{"formula": "monoclinic Pt₂SnGeSe₂", "sg": "P2₁", "xc": "rMS-RPBEl", "remark": "doubtful: it includes the strain energy of another functional's geometry", "energy relative to the composition-weighted average of PtSnSe and PtGeSe in their Pca21 forms [meV/atom]": 22.09}